Calculated properties

According to RPBE//rev-vdW-DF2, SiH₄(ads) on NiSi(111) (Ni/Si-terminated, precovered with Cp at 1.3 × 10¹⁴ cm⁻²) (surface cell area 1.54 nm²) (remark: the same calculation in rev-vdW-DF2 missed its lab check on clean surfaces; an adsorbed state may be short-lived; the clean surface's cell may differ in width) has a change in adsorption energy from the clean surface (positive if weaker) of -0.01 eV.